## TiTaFeCo (space group F-43m)
MACE-MPA-0 (machine-learned potential) results
bulk modulus: 182 GPa

## MnFe3PtNi3 (space group Imm2), (001) plane strained biaxially by +1%
PBEsol results
magnetic moment per atom: 1.58 μ_B/atom